Calculated properties

formula, method, remark, static k value
amorphous Al2O3-Nb2O5 (molar ratio 61:39), r²SCAN, a learned potential made the glass, 13.415